First-principles data

1. amorphous TiO₂ surface bearing 4.1 OH groups per nm², H2O adsorbed on a full inhibitor layer of acetic acid (bound by AcOH + OH* → C2H3O2* + H2O; 4.1 per nm²), simulation cell cross-section 1.46 nm²: transition-state theory on rev-vdW-DF2//r²SCAN+rVV10 (remark: r2SCAN+rVV10 missed its lab check on layers' densities and losses; includes a rearrangement of the surface; one patch of a glass that a learned potential made) Arrhenius activation energy of molecular desorption at 250 °C 0.62 eV, lg(k_des/s⁻¹), molecular desorption, T = 150 °C 10.0, lg(k_des/s⁻¹), molecular desorption, T = 250 °C 11.4, lg(k_des/s⁻¹), molecular desorption, T = 350 °C 12.4, lg(k_des/s⁻¹), molecular desorption, T = 450 °C 13.0
2. chlorine adatom on the (111) surface of copper: RPBE//rev-vdW-DF2 (remark: the same calculation in rev-vdW-DF2 missed its lab check on binding energies) adsorption Gibbs free energy ΔG_ads(T, p) at T = 200 °C and p = 10 Pa, harmonic approximation -1.84 eV, adsorption Gibbs free energy ΔG_ads(T, p) at T = 300 °C and p = 10 Pa, harmonic approximation -1.63 eV, adsorption Gibbs free energy ΔG_ads(T, p) at T = 400 °C and p = 10 Pa, harmonic approximation -1.43 eV
3. sapphire (aluminum(III) oxide), S on the O site, neutral defects, 1 × 10²⁰ cm⁻³, directionally averaged: r²SCAN + T-matrix and Boltzmann transport (remark: this method missed its lab check) lattice thermal conductivity at room temperature with defect scattering from the mass difference only 38.3 W m-1 K-1, κ_lat at room temperature with the defect modeled as a pure force-constant perturbation 34.2 W m-1 K-1
4. O-site vacancy in a low-density amorphous InGaZnO₄ model (5.53 g/cm³), mean value over samples: HSE06 (relaxed in HSE06) + transition-state theory with r²SCAN prefactors (remark: a learned potential made the glass; not checked against measurements) lg(D / cm² s⁻¹) at 100 °C for q = +2 -20.6, lg(D / cm² s⁻¹) at 200 °C for q = +2 -16.6, lg(D / cm² s⁻¹) at 300 °C for q = +2 -14.0, lg(D / cm² s⁻¹) at 400 °C for q = +2 -12.2
5. free-standing (100) slab of tetragonal (P42/nmc) ZrO₂ with 8 cation layers, orientation given in the axes of a 3.6 × 3.6 × 5.2 Å cell, both faces clean: HSE06 on r²SCAN+rVV10 geometries (remark: not checked against measurements; the film left that phase as it relaxed, and what it became depends on the search) surface excess energy per unit area relative to the parent crystal, averaged over both sides 1.164 J/m^2, energy above the bulk monoclinic (P21/c) polymorph 435.0 meV per cation, absolute vacuum-level difference between the two surfaces 0.00 eV
6. isolated Ti adatom on clean, distorted cubic TaN(100), unreacted on the surface: r²SCAN+rVV10 (remark: this method missed its lab check; the slab's magnetism may be an artefact; a soft, vacancy-free slab, unlike the real crystal) adatom adsorption energy vs. free atom, sign chosen so that positive means bound 3.45 eV
7. magnesium monoxide, As on the Mg site, [defect] = 1×10²⁰ cm⁻³, q = +3, ignoring scattering from mobile carriers: HSE06 (partly with r²SCAN force constants) + T-matrix and Boltzmann transport (remark: the same calculation in r2SCAN missed its lab check on dopants that give free carriers; the defect's scattering is probably a little low) loss of lattice thermal conductivity (LTC) at room temperature 26 %, 1/κ_defective − 1/κ_pristine at room temperature 6.4 m K/kW
8. a-Ga-Zn-O (cation ratio Ga:Zn = 1:2), Ga atom (bonded to 4 O; 3.98 Å from the defect) at an O vacancy holding one H (charge -1; as H on metal; the missing O was bonded to 2 Ga and 1 Zn; nearest metals Ga at 1.6 Å, Ga at 1.7 Å, Zn at 2.1 Å, Zn at 2.6 Å and Zn at 3.5 Å): r2SCAN meta-GGA (remark: not checked against measurements; a learned potential made the glass; metals trap two of the electrons, and in HSE06 such forms are almost never as stable as charge +1; without the cell's charged background, about 0.2 eV higher per unit of positive charge; with the core hole its sign may differ) Ga 1s XPS binding energy shift (initial-state approximation) referenced to the mean of all Ga sites in the defect-free film 0.28 eV, Ga 1s binding energy shift without final-state effects, relative to the same atom in the absence of the defect -0.06 eV
9. CH₂CH(CH)O* dissociation to CH₂CH(C)O* + H* at the (111) surface of molybdenum: rev-vdW-DF2 length of the breaking C-H bond in the transition state 1.56 Å, transition-state imaginary-mode wavenumber with immobile slab atoms, sign dropped 911 cm^-1, Q_ads^TS (Bader, net) -2.07 e, ΔE_ZPE‡ for the forward reaction -0.13 eV
10. amorphous SiO2 with 4.1 OH per nm², reaction O-H* + RuCp2 → O-Ru(C5H5)* + CpH (RuCp2 = bis(cyclopentadienyl)ruthenium) at a full inhibitor layer of butylphosphonic acid (bound by BuPO3H2 + OH* → PC4H10O3* + H2O; 3.4 per nm²), 1.45 nm² cell: r²SCAN+rVV10 (remark: not checked against measurements; a structure isn't fully relaxed; from a constrained structure, not a true saddle; one patch of a glass that a learned potential made; the slab has a lower form) saddle-point energy relative to the isolated reactants 6.10 eV, activation energy Ea referenced to the adsorbed state 6.91 eV, inhibitor-induced shift in transition-state energy (inhibited minus uninhibited surface, each at its best site) 5.52 eV
11. L12 Al3Sc(111) / C11b WSi2(110) junction, stack order bottom → top, 4:7 coincidence-lattice match, strained by at most 2%, twist angle 10° between consecutive crystals' close-packed rows: PBEsol + Landauer transport (remark: the same calculation in r2SCAN missed its lab check on sharp joins of pure metals; an idealized interface; sensitive to the cell, as the crystal has few channels) resistance-area product 7.32 fΩ m², mode-averaged reflection probability of electrons injected from the bottom Al₃Sc electrode 84.4 %, mean reflection probability, electrons incident from upper WSi₂ 39.1 %, conductance per area from the Landauer formula 0.08435 ×10¹⁵ S/m²
12. m-ZrO₂ (space group P21/c) with substitutional Y at 6.25% of cation sites and F at 3.12% of anion sites, stress-free, Zr₃₀Y₂O₆₂F₂ SQS supercell, one configuration: HSE06 on r²SCAN+rVV10 geometries (remark: not checked against measurements) energy relative to the polar o-phase (Pca2_1) -55.9 meV per formula unit
13. RhSi (Pnma), (101) surface, outer planes as cut: Rh2/Rh2/Si/Si at depths of 0.0/1.7/1.9/2.4 Å, axes: 5.6 × 3.1 × 6.4 Å: RPBE//rev-vdW-DF2 (remark: not checked against measurements) workfunction 4.2 eV
14. the reaction Al(CH3CH(CH2)CH3)(iPr-amd)* → Al(CH3CH(CH2)CH3)* + iPr-amd* on Al-terminated θ-CuAl2(001), iPr-amd: N,N'-diisopropylacetamidinate: RPBE//rev-vdW-DF2 (remark: the saddle has no imaginary mode on a rigid slab; DFT didn't follow the whole path) forward activation barrier from the adsorbed reactant 0.93 eV
15. gaseous BBr3(SMe2): PBE0-D3(BJ) μ 6.13 D, HOMO eigenvalue -7.40 eV, calculated HOMO-LUMO energy gap 6.81 eV, zero-point vibrational energy 221.0 kJ mol⁻¹, absolute entropy at 298 K (standard state) 441 J/(mol K), harmonic ν̃ of the most intense IR band 682 cm^-1
16. a-In-Ga-O (cation ratio In:Ga = 1:1), In atom (neighbours O at 2.05, 2.07, 2.08, 2.21 and 2.23 Å; nearest metal In at 2.94 Å; 4.87 Å from the defect) at an O vacancy holding two H (charge +1; as H2; the missing O was bonded to 1 In and 2 Ga; nearest metals Ga at 1.8 Å, In at 2.1 Å, Ga at 3.0 Å, Ga at 3.0 Å and Ga at 3.2 Å): r2SCAN meta-GGA (remark: not checked against measurements; a learned potential made the glass; it may ionize in a larger cell; this method's Ga and In couplings were 30 to 70% too small in two measured radicals; the isotropic part lacks core polarization; this form is never the stable one in HSE06) isotropic hyperfine parameter a for In-115 182 MHz, A_min(¹¹⁵In) (hyperfine principal value of smallest magnitude) 179 MHz, principal value of A(¹¹⁵In) with the second-largest magnitude 180 MHz, largest-magnitude principal value of the ¹¹⁵In hyperfine tensor 187 MHz